Formula & System & Method & Remark & Result \\
\hline
θ-Al$_{2}$O$_{3}$ & Mg–Mg defect pair ($\mathrm{Mg_{Al}}$–$\mathrm{Mg_{Al}}$), charge 0, spin 1, on the Al site with 6 O at a mean 1.93 Å and the Al site with 6 O at a mean 1.93 Å, about Ci symmetry, nucleus: O with 2 Al at 1.75 to 1.92 Å and 2 Mg at 2.01 to 2.06 Å, 2.83 Å from the atom with the most spin, mean of 2 alike & r2SCAN on HSE06 geometries & - & electric quadrupole interaction constant eQV_zz/h of O-17 -1.83 MHz; atomic spin population (Voronoi partitioning) 0.045 electrons \\
Mg solute at the (11-21)[1-100] STGB in hcp Ru & substituting for Ru, 1.19 solute atoms per nm² & PBEsol + Landauer transport & the same calculation in r2SCAN missed its lab check on pure metals' clean boundaries; may not be converged & change in specific resistance relative to the clean grain boundary 0.109 fΩ m²; areal resistance 0.507 fΩ m²; average reflection probability R 44.1 %; areal Landauer conductance 0.8713 ×10¹⁵ S/m² \\
bare monoclinic HfO2(-111) & surface Hf atom (bonded to 6 O, and to Cl of the adsorbate; 1.4 Å below the adsorbate-free surface's top heavy atom) beside intact adsorbed Cl2, coverage 0.76 per nm² & r2SCAN+rVV10 & at best metastable, as a reacted form is lower & distance from Hf to its nearest bonded O neighbour 2.04 Å; maximum bond distance r$_{max}$(Hf–O) 2.18 Å; substrate–adsorbate bond distance d(Hf–Cl) 2.65 Å \\
reaction Ir(MeCp)(cod)* + O* → Ir(cyclo[CCH2CH2CHCHCH2CH2CH])(MeCp)* + OH* on Ir(100) & cod: 1,5-cyclooctadiene & harmonic transition-state theory on optB88-vdW//rev-vdW-DF2 & the same calculation in rev-vdW-DF2 missed its lab check on barriers; a lower path, on which other bonds change too, may exist & log10 of the forward rate constant in s⁻¹ at 200 °C, per site at unit coverages 7.6; log10 of the forward rate constant in s⁻¹ at 300 °C, per site at unit coverages 8.5; log10 of the forward rate constant in s⁻¹ at 400 °C, per site at unit coverages 9.2 \\
amorphous oxide with a metal composition of In:Ga:Zn = 1:3:2 & O atom (bonded to 1 In and 2 Ga; 3.04 Å from the defect) at an O vacancy with one H 2.2 Å away (charge -1; as H on metal; the missing O was bonded to 3 Ga; the metals nearest to the vacant site are Ga at 1.6 Å, Ga at 1.6 Å, Ga at 2.5 Å, Ga at 3.2 Å and Ga at 3.3 Å) & HSE06 on r2SCAN geometries & such values missed their lab check; a learned potential made the glass; metals trap two of the electrons, and in HSE06 such forms are almost never as stable as charge +1 & oxygen-17 quadrupolar coupling C_Q 6.19 MHz \\
hydroxylated α-cristobalite SiO$_{2}$(101) (single silanols, 4.9 OH/nm²) & band of the Si-O stretch of O bonded to Hf and Si (mixed with the Hf-O stretch of O bonded to Hf and Si; one mode per cell) at the reacting site before the step O-HfI3* + NH3 → O-HfI2(NH2)* + HI (earlier: HfI4 binds at O-H and loses I as HI), 1.6 nm² cell & rev-vdW-DF2 & not checked against measurements & out-of-plane IR intensity per cell 400 km/mol \\
ring fragment cyclo[C(CHCH$_{2}$)CHCHCHCH] adsorbed on the Al-terminated NiAl(100) facet & - & RPBE//rev-vdW-DF2 & the same calculation in rev-vdW-DF2 missed its lab check & formation energy referenced to gas-phase CH$_{4}$ and H$_{2}$ 7.27 eV \\
W vacancy near the amorphous Al$_{2}$O$_{3}$/monolayer WSe$_{2}$ interface & 3.2 Å into the monolayer WSe2 from interface 2, at a site bonded to 6 Se & TASK & one site in one model; one charge is only metastable; includes a wider rearrangement of the stack; the carrier is trapped on other atoms nearby; not converged with the cell's size; a broken-symmetry spin state; the same calculation in HSE06 missed its lab check & ε(-3/-4) − E$_{VBM}$ (monolayer WSe$_{2}$) 2.09 eV \\
6-cation-layer free-standing (0001) slab of hexagonal wurtzite ZnO (P63mc) & 2×2 cell, with 4 × (NH2⁻ added on the positive face and H⁺ added on the negative face) per 36 Å² cell & r2SCAN+rVV10 & not checked against measurements; includes the effect of the field from its faces' net charge; the bare film is only metastable & ΔE per surface charge pair added by NH$_{3}$ uptake, vs. the bare slab (negative if favorable) -0.970 eV \\
CHOH* on Al/Ru-terminated RuAl(110) & - & rev-vdW-DF2 & this method missed its lab check & formation energy taking CH$_{4}$(g), H$_{2}$O(g) and H$_{2}$(g) as reference states 0.96 eV \\
missing Al atom near the interface of an Al$_{2}$O$_{3}$ film on Al$_{0.25}$Ga$_{0.75}$N(0001) & 3.4 Å into the Al0.25Ga0.75N from interface 1, the Ga face, (0001), of Al0.25Ga0.75N against Al2O3, at a site bonded to 4 N & r2SCAN & one site in one model; shallow levels aren't counted; the defect moves or rebonds away from this site; a broken-symmetry spin state & preferred charge state in the p-type limit (Fermi level at the Al$_{0.25}$Ga$_{0.75}$N VBM) 3 e; q(E$_{F}$ = E$_{CBM}$), Al$_{0.25}$Ga$_{0.75}$N -3 e \\
gaseous Co(CO)2(NO)(N2) & name: dicarbonyl(dinitrogen)(nitrosyl)cobalt & G0W0@ωB97X-D3(BJ)//ωB97X-D3(BJ) & not checked against measurements; spin-contaminated & binding energy of occupied level 1 counted down from the HOMO, degenerate levels counted once 8.1 eV; binding energy of occupied level 2 counted down from the HOMO, degenerate levels counted once 8.2 eV; binding energy of occupied level 3 counted down from the HOMO, degenerate levels counted once 8.9 eV; binding energy of occupied level 4 counted down from the HOMO, degenerate levels counted once 9.1 eV; binding energy of occupied level 5 counted down from the HOMO, degenerate levels counted once 9.2 eV; binding energy of occupied level 6 counted down from the HOMO, degenerate levels counted once 9.9 eV \\